First-principles data

At the r2SCAN+SOC level, a neutral Ca-on-Pd antisite (site 2 of 3) in Ca2Pd4CuAs3 (P-4m2) (30-atom cell, from the pure elements) (remark: doubtful: it includes the strain energy of another functional's geometry) shows a formation energy E_f of -0.7 eV.
At the HISS level, Hf4 Rh3 Ru1 (I4/mmm, tetragonal) shows a theoretical E_g of 0.0 eV.
At the HSE06 level, a neutral P monovacancy in In1 K1 P1 (C2/m, monoclinic) (36-atom supercell, elemental reference states) (remark: doubtful: it includes the strain energy of another functional's geometry) shows a formation energy E_f of 2.2 eV.
At the vdW-DF3-opt2 level, O1 S1 Si1 (I212121, orthorhombic) (remark: doubtful: the cell and its end members may not have kept one structure) shows an excess enthalpy over a mechanical mixture of I-42d SiS2 and I-42d SiO2 of 95.66 meV/atom.
According to TASK, Si substituting for Al in AlB2N3 (P63mc) (12.5% Si) has a total spin magnetic moment of the cell of 1 μB and a highest spin magnetic moment among all atomic sites of 0.108 μB.
According to HSE06, a neutral Se monovacancy in Au1 Cs5 O2 Se1 (P4/mmm, tetragonal) (36-atom supercell, elemental reference states) (remark: doubtful: it includes the strain energy of another functional's geometry) has a formation energy E_f of 4.0 eV.
According to HSE06, a neutral Se antisite on the Te site (site 3 of 3) in Pt4 S2 Se3 Te3 (Pm, monoclinic) (24-atom supercell, elemental reference states) (remark: doubtful: it includes the strain energy of another functional's geometry) has a formation energy E_f of -0.1 eV.
At the TASK level, a (110) thin film of As2 Cs2 Ga2 O1 (slab thickness of about 8 Å, indexed in the ordered cell, Cs atoms nearest the surface replaced with K) shows an electron affinity χ of 0.9 eV.